compound  space group  case  theory  remark  conduction band minimum below the vacuum level [eV]  experiment
hexagonal ZnLi2Si (0001)  #194  t_film = 4.1 Å  HISS  doubtful: this k-mesh is coarse for a metal  1.7  -
Cs3AuGe4  Pmmn  (100) surface, 14.2 Å film  DFT (PBEsol)  -  2.0  -
monoclinic CdPb4Te5 (100)  #12  t_film = 3.9 Å  vdW-DF  -  4.2  -
CsSnFBr2  P21/m  (010) surface, 13.1 Å film  HISS+SOC  doubtful: the cells may differ in a second way, such as a distortion that only some of them made, so their differences needn't come from the stated change  2.1  -
monoclinic ordered GaP0.5Sb0.5 (010)  #8  t_film = 8.2 Å  HSE06 hybrid DFT  -  3.8  -
rhombohedral ordered InP0.25Sb0.75 (11-20)  #160  t_film = 6.7 Å  r²SCAN+D3(BJ)  -  4.4  -
trigonal Ba2SeH2 (10-11)  #164  t_film = 17.3 Å  SCAN+rVV10  -  0.7  -
cubic AlTl2NaF6 (110)  #225  t_film = 11.7 Å  r2SCAN meta-GGA  -  2.5  -
trigonal diarsenic triselenide  #164  2D sheet, 3-layer slab  r²SCAN+D3(BJ)  -  4.5  -
SnSSe  P63mc  sheet, 2 layers  rev-vdW-DF2  doubtful  5.9  -
trigermanium tetranitride  -  (0001)-oriented film, ≈8 Å thick, N → As substitution at the outermost N sites  DFT (PBEsol)  -  4.7  -
orthorhombic Hg4CdSTe4 (100)  #44  t_film = 4.5 Å  DFT (PBEsol)  -  3.7  -
tetragonal scheelite bismuth vanadium tetraoxide (101)  -  t_film = 14.0 Å  HISS  -  3.1  -
tetragonal MgRbSb (100)  #129  t_film = 21.8 Å  DFT (PBEsol)  -  2.5  -
tetragonal ordered Cd0.2Hg0.8Te (100)  #119  t_film = 9.2 Å  r2SCAN meta-GGA  -  4.2  -
trigonal ZnCd2MgSe4 (11-20)  #156  t_film = 8.4 Å  r²SCAN+D3(BJ)  -  3.8  -
PuCl3  P63/m  (0001) surface, 6.2 Å film  LDA+U+SOC  -  3.9  -
rhombohedral Zn3CdSe2Te2 (11-20)  #160  t_film = 6.3 Å  vdW-DF3-opt1  -  4.1  -
tetragonal strontium selenate (001)  #88  t_film = 6.1 Å  HLE17  -  4.4  -
orthorhombic BaSrCdPBi (100)  #36  t_film = 4.6 Å  HSE06 hybrid DFT  -  2.7  -
Li2CdGeS4  Pmn21  (110) surface, 10.2 Å film  DFT (PBEsol)  -  3.3  -
orthorhombic caesium tribromide (010)  #62  t_film = 9.8 Å  r2SCAN meta-GGA  -  3.8  -
Pb2Ti3O8  C2/m  (110) surface, 5.3 Å film  LDA+U  -  2.8  -
trigonal K2RbCs3Sb2 (11-20)  #156  t_film = 12.3 Å  sX-LDA  doubtful  2.2  -
monoclinic Mo2S2SeTe  #6  2D sheet, 4-layer slab  r2SCAN meta-GGA  doubtful  3.8  -
rhombohedral AgRb5As2 (11-20)  #166  t_film = 8.9 Å  MS1  -  2.2  -
AcHO2  P21  (100) surface, 4.2 Å film  DFT (PBEsol)  -  1.5  -
tetragonal VTiO4 (100)  #109  t_film = 9.7 Å  HSE06 hybrid DFT  doubtful  5.1  -
monoclinic Sn2Pb3S5 (100)  #12  t_film = 10.6 Å  r²SCAN+rVV10  -  4.7  -
WMo3Se4Te4  Cm  sheet, 1 layer  DFT-LDA  doubtful  4.3  -
monoclinic CdAg2P2S6  #15  2D sheet, 2-layer slab  r²SCAN+D4  -  3.9  -
γ-copper monoiodide (110)  -  t_film = 6.3 Å  r2SCAN meta-GGA  -  3.8  CuI (F-43m): electron affinity = 2.1 eV